DFT results

| formula | case | theory | remark | result |
|---|---|---|---|---|
| Cu2O(100) surface bearing 5.6 bridging OH groups per nm², representing the native oxide of copper | reaction AlMe3 → AlMe2* + Me* (AlMe3 = trimethylaluminium), cell footprint 1.43 nm² | r2SCAN+rVV10 | this method missed its lab check on barriers; the saddle covers only part of the step | reaction barrier from the adsorbed state 1.04 eV; transition-state energy referenced to the reactants at infinite separation -0.39 eV |
| a-Si3N4 with 4.3 NH2/nm² and 4.3 NH/nm² | reaction C5H9O2* + H2O → tBuCOOH + OH* at a full inhibitor layer of pivalic acid (bound by tBuCOOH + NH2* → C5H9O2* + NH3; 3.4 per nm²), cell footprint 1.16 nm² | rev-vdW-DF2//r2SCAN+rVV10 | r2SCAN+rVV10 missed its lab check on layers' densities and losses; a higher saddle may lie on the way; its edge-sharing tetrahedra may be unusually reactive; one patch of a glass that a learned potential made; the slab has a lower form | reaction barrier from the adsorbed state 0.97 eV; transition-state energy referenced to the reactants at infinite separation 0.63 eV |
| amorphous Al2O3 with 7.2 OH per nm² | reaction O-H* + Ru(EtCp)2 → O-Ru(EtCp)* + EtCpH (Ru(EtCp)2 = bis(ethylcyclopentadienyl)ruthenium) at a full inhibitor layer of acetic acid (bound by AcOH + OH* → C2H3O2* + H2O; 5.4 per nm²), 1.11 nm² cell | HSE06-D3(BJ)//r2SCAN+rVV10 | not checked against measurements; crowded by its periodic images; from a constrained structure, not a true saddle; one patch of a glass that a learned potential made; the reference layer relaxed to a lower form; the slab has a lower form | reaction barrier from the adsorbed state 6.71 eV |
| Mo(110) with 0.9×10¹⁴ F/cm² on its terrace | etch step *MoO2F + *F → MoO2F2(g) (the Mo is an adatom, and takes F from the terrace), simulation cell with a 1.12 nm² cross-section parallel to the surface | rev-vdW-DF2//r2SCAN+rVV10 | not checked against measurements | ΔE‡ 0.70 eV; reverse activation barrier relative to the adsorbed products 0.16 eV; highest overall barrier between any state and a later state, with the desorption step counted 4.29 eV |
| glassy Ga2O3 | reaction Ga-O + H2O → Ga-OH + H-O of one molecule with one Ga-O bond, one representative bond, d(Ga–O) = 1.84 Å, forming ∠Ga–O–Ga = 99° and 129°, attacked Ga bound to 5 O, leaving O to 3 Ga | r2SCAN+rVV10 | barely checked against measurements; a learned potential made the glass; other bonds change too; probably about 0.2 eV too low, to judge by coupled cluster on molecules; the search is unsure in glasses with a metal; includes the molecule's move from another atom, where it may react more easily; the attacked bond doesn't fully break | barrier height from the molecule's lowest-energy configuration adjacent to the bond 1.86 eV |
| F-terminated α-cristobalite SiO2(101) (4.9 F nm⁻²) | etch step (*O)2SiF2 + CHF3(g) → (*O)SiF3 + *OCHF2 (CHF3 breaking the Si-O back bond; once the site has reacted with 1 HF), computational cell spanning 1.63 nm² in the surface plane | r2SCAN+rVV10 | this method missed its lab check on barriers | activation energy E_a with respect to the adsorbed reactant state 2.66 eV; ΔE‡ measured from the separated reactants 2.37 eV; backward barrier 2.35 eV; overall E_a (max. rise from any state to a later state) 2.66 eV |
| H-terminated Ge(111) except at the reaction site | reaction CH3* + H* → CH4(g) (recombinative desorption) at two neighbouring top atoms (Ge-CH3 and Ge-H), cell cross-section 1.25 nm² parallel to the surface | HSE06-D3(BJ)//r2SCAN+rVV10 | r2SCAN+rVV10 missed its lab check on barriers | forward reaction barrier, E_a,fwd 2.72 eV; E_a,rev (from adsorbed products) 1.59 eV |
| otherwise H-passivated Si(001)-2×1 surface | reaction SiH2Cl* + H* → SiH2* + HCl(g) (elimination from an adsorbed fragment; the group's Cl leaves with the other site's H, and its Si atom bonds to that site) at the two atoms of one dimer (Si-SiH2Cl and Si-H), cell cross-section 2.36 nm² parallel to the surface | HSE06-D3(BJ)//r2SCAN+rVV10 | not checked against measurements | E_act, measured from the start of the reaction coordinate 2.63 eV; E_a,rev (from adsorbed products) 0.71 eV |
| TiN(111) terminated by a full O overlayer where the next N plane would sit, with one H per three O | reaction O-H* + butanal → O-(butanal·H)*, cell footprint 0.93 nm² | rev-vdW-DF2//r2SCAN+rVV10 | r2SCAN+rVV10 missed its lab check on barriers | reaction barrier from the adsorbed state 0.38 eV; transition-state energy referenced to the reactants at infinite separation -0.32 eV |
| H-covered Si0.5Ge0.5(001)-2×1, strained to the lattice of Si (−2.0%) | reaction Si3H8(g) + H* → SiH3* + Si2H6(g) (exchange with a surface group; the molecule's Si atom gives one of its own H atoms to the leaving group, and takes the surface's) at a surface Si atom, 2.36 nm² cell | r2SCAN+rVV10 | not checked against measurements; a higher saddle may lie on the way; one random arrangement of the alloy | energy barrier measured from the adsorbed state 1.95 eV; apparent barrier referenced to separated reactants 1.51 eV; E_a,rev (from adsorbed products) 1.95 eV; energetic span δE, max(E_j − E_i) with state j after state i, desorption included 1.95 eV |
| otherwise H-covered 4H-SiC(0001) with bilayer steps | reaction C2H4(g) → C2H4* (addition to dangling bonds; one C atom bonds to each site) at an atom of a step's edge and the lower terrace's nearest (bare C and bare Si), 2.62 nm² cell | rev-vdW-DF2//r2SCAN+rVV10 | r2SCAN+rVV10 missed its lab check on barriers | energy barrier measured from the adsorbed state 0.13 eV; apparent barrier referenced to separated reactants -0.11 eV; reverse activation barrier E_a(rev) 3.68 eV; energetic span of the reaction path (largest rise from any state to a later one) 0.13 eV |
| a-Si2N2O surface with 1.7 NH2 nm⁻², 3.4 OH nm⁻² and 3.4 NH nm⁻² | reaction OH* + aniline → NHPh* + H2O, cell footprint 1.18 nm² | optB88-vdW//r2SCAN+rVV10 | r2SCAN+rVV10 missed its lab check on barriers; its edge-sharing tetrahedra may be unusually reactive; one patch of a glass that a learned potential made; the slab has a lower form | reaction barrier from the adsorbed state 1.72 eV; transition-state energy referenced to the reactants at infinite separation 0.80 eV |